Calculated properties

We ran r2SCAN on AlCr$_{2}$Si$_{3}$ (space group P4mm) and found that its electrons per atom (filled shells, Cr 3d) is 5.6, its band centre from the Fermi level (filled shells, Cr 3d) is -1.85 eV, its electrons per atom (filled shells, Al 3p) is 2.1, its band centre from the Fermi level (filled shells, Al 3p) is -4.59 eV, its electrons per atom (filled shells, Si 3p) is 2.7 and its band centre from the Fermi level (filled shells, Si 3p) is -4.62 eV. When Ga$_{2}$CuPtLa (space group P4/nmm) is calculated with r2SCAN, the electrons per atom (filled shells, Cu 3d) is 9.7, the band centre from the Fermi level (filled shells, Cu 3d) is -3.19 eV, the electrons per atom (filled shells, Ga 4s) is 1.2, the band centre from the Fermi level (filled shells, Ga 4s) is -6.53 eV, the electrons per atom (filled shells, Ga 4p) is 2.3 and the band centre from the Fermi level (filled shells, Ga 4p) is -2.78 eV. We ran r2SCAN on SnTiCo$_{2}$ (space group P6$_{3}$/mmc) and found that its electrons per atom (filled shells, Co 3d) is 7.9, its band centre from the Fermi level (filled shells, Co 3d) is -2.38 eV, its electrons per atom (filled shells, Ti 3d) is 2.9, its band centre from the Fermi level (filled shells, Ti 3d) is -2.37 eV, its electrons per atom (filled shells, Sn 5s) is 1.4 and its band centre from the Fermi level (filled shells, Sn 5s) is -8.87 eV. We ran r2SCAN on Cu2Zn5 (space group C2/c) and found that its electrons per atom (filled shells, Cu 3d) is 9.8, its band centre from the Fermi level (filled shells, Cu 3d) is -3.43 eV, its electrons per atom (filled shells, Zn 3d) is 10 and its band centre from the Fermi level (filled shells, Zn 3d) is -7.89 eV. When RaSrGdBiO6 (space group C2/c) is calculated with r2SCAN, the electrons per atom (filled shells, Gd 5d) is 1.3, the band centre from the valence band top (filled shells, Gd 5d) is -2.19 eV, the electrons per atom (filled shells, Gd 4f) is 7.1, the band centre from the valence band top (filled shells, Gd 4f) is -1.88 eV, the electrons per atom (filled shells, Bi 6s) is 1.0 and the band centre from the valence band top (filled shells, Bi 6s) is -8.22 eV. When Nb$_{2}$Cr$_{3}$Fe$_{3}$Li$_{4}$O$_{16}$ (space group Cm) is calculated with r2SCAN+U, the electrons per atom (filled shells, O 2p) is 5.1 and the band centre from the valence band top (filled shells, O 2p) is -3.62 eV. We ran r2SCAN+U on BaFe$_{2}$Se$_{4}$O$_{12}$ (space group P2/c) and found that its electrons per atom (filled shells, O 2p) is 5.0 and its band centre from the valence band top (filled shells, O 2p) is -2.75 eV. When Co$_{3}$Cu$_{3}$Te$_{8}$ (space group R$\bar{3}$m) is calculated with r2SCAN, the electrons per atom (filled shells, Te 5p) is 4.3 and the band centre from the Fermi level (filled shells, Te 5p) is -3.51 eV. When Na6OCl4 (space group R-3c) is calculated with r2SCAN, the electrons per atom (filled shells, O 2p) is 5.5, the band centre from the valence band top (filled shells, O 2p) is -0.34 eV, the electrons per atom (filled shells, Cl 3p) is 5.8 and the band centre from the valence band top (filled shells, Cl 3p) is -3.78 eV. When C$_{26}$H$_{36}$N$_{2}$O$_{4}$ (space group P$\bar{1}$) is calculated with r2SCAN+rVV10, the electrons per atom (filled shells, C 2p) is 2.8, the band centre from the valence band top (filled shells, C 2p) is -5.23 eV, the electrons per atom (filled shells, H 1s) is 0.7, the band centre from the valence band top (filled shells, H 1s) is -5.60 eV, the electrons per atom (filled shells, O 2p) is 4.5 and the band centre from the valence band top (filled shells, O 2p) is -4.96 eV. We ran r2SCAN on PdBaO$_{3}$ (space group R$\bar{3}$m) and found that its electrons per atom (filled shells, Ba 5p) is 5.9, its band centre from the valence band top (filled shells, Ba 5p) is -11.26 eV, its electrons per atom (filled shells, Pd 4d) is 7.9, its band centre from the valence band top (filled shells, Pd 4d) is -4.19 eV, its electrons per atom (filled shells, O 2p) is 5.0 and its band centre from the valence band top (filled shells, O 2p) is -2.79 eV. We ran r2SCAN on rubidium fluorosulfite (space group P2_1/m, No. 11) and found that its electrons per atom (filled shells, F 2p) is 5.6 and its band centre from the valence band top (filled shells, F 2p) is -3.82 eV.